Computed values

## amorphous InGaZnO4 with a low mass density of 5.53 g cm⁻³, O atom (neighbours Ga at 1.84 Å (which has 4 O), In at 2.10 Å (4 O), In at 2.14 Å (4 O); 3.48 Å from the defect) at an O vacancy (charge 0; the missing O was bonded to 3 In and 1 Zn; nearest metals In at 1.7 Å, Zn at 2.0 Å, In at 2.5 Å, In at 2.9 Å and In at 2.9 Å)
LAK ΔSCF on r2SCAN geometries results
remark: not checked against measurements; a learned potential made the glass
ΔBE(O 1s) relative to the O mean in the defect-free film: 0.32 eV